First-principles data

formula & system & method & remark & ¹¹⁵In C_Q [MHz] \\
\hline
non-crystalline In–Ga–Zn oxide with [In]:[Ga]:[Zn] = 2:1:2 & In atom (bonded to 5 O; to 6 O without the defect; 3.82 Å from the defect) at an O vacancy holding two H (charge +2; as one H on metal and a hydroxyl; the missing O was bonded to 3 In and 1 Zn; nearest metals Zn at 1.9 Å, In at 2.1 Å, In at 2.2 Å, Ga at 3.7 Å and In at 3.8 Å) & HSE06 on r2SCAN geometries & such values missed their lab check, which had only other elements; a learned potential made the glass; the sign means little, as η is near 1 & -357 \\